Crystal; Symmetry; Case; Functional; E_surf [J/m²]
hexagonal iron monogermanide; P6/mmm; (10-10) surface, film thickness 5.7 Å; GGA-PBE; 1.48
hexagonal caesium magnesium chloride; -; (11-20) surface, film thickness 14.9 Å; PET-MAD-S 1.6 (machine-learned potential); 0.20
WMoSi4; Cmmm; (100) surface, 11.4 Å film; GGA-PBE; 2.24
tetragonal ordered Zr0.5Hf0.5Se2; I-4m2; (100) surface, film thickness 7.9 Å; GGA-PBEsol; 0.39